Calculated properties

Crystal	Symmetry	System	Functional	Remark	Energy of substitution [eV]
NaCl-type cadmium sulfide	-	erbium at the cadmium position, 1 in 16	MACE-MPA-0 (machine-learned potential)	-	-3.83
Mn3Al9Si	P63/mmc	Ga substituting for Al (13-fold site), 1 in 18	SOGGA11	doubtful	0.34
ilmenite-type zinc metasilicate	-	germanium at the silicon position, 1 in 8	DFT-LDA	doubtful: it includes the strain energy of another functional's geometry	3.22
monoclinic CaScAuSe3	P21/m	silver at the calcium position, 1 in 4	DFT (PBEsol)	-	4.28
CdZn3S3Te	Cm	N substituting for S (site 3 of 3), 1 in 12	r2SCAN+D3(BJ)	-	2.85
orthorhombic ditungsten carbide	-	chromium at the tungsten position, 1 in 16	SevenNet-0 (machine-learned potential)	-	0.14
orthorhombic SrAu2Ge2	Cmme	arsenic at the germanium position (4-fold site), 1 in 12	hybrid DFT (HSE06)	doubtful	-0.11
YRu2Zn2C	P4/mmm	N substituting for C, 1 in 4	r2SCAN+SOC	doubtful: it includes the strain energy of another functional's geometry	-0.39
tetragonal Ca8As5S	I-4	tin at the arsenic position (site 2 of 2), 1 in 10	DFT (r2SCAN)	-	1.71
In2GaAl3As6	P1	Si substituting for Ga, 1 in 4	PET-MAD-S 1.6 (machine-learned potential)	-	0.82
orthorhombic Cd2MnHgTe4	Pmm2	bismuth at the manganese position, 1 in 4	hybrid DFT (HSE06)	doubtful: it includes the strain energy of another functional's geometry	2.75
Ga5P3Se3	Pm	I substituting for Se (3-fold site), 1 in 9	DFT-LDA	doubtful: it includes the strain energy of another functional's geometry	1.17